Calculated properties

ScPtGa (space group Pnma), (010) surface, 4.3 Å film | DFT (PBEsol) | density of states within about 0.2 eV of the Fermi level: 0.744 states/eV per atom
AgPd$_2$Sr$_2$ (space group P4/mbm), substitutional In impurity at the Pd site, site fraction 1/12 | DFT (r2SCAN) | lattice constant a: 7.647 Å | lattice constant c: 4.326 Å | mean distance from the doped site to its 9 nearest neighbours: 3.171 Å | change in volume per atom: 2.451 %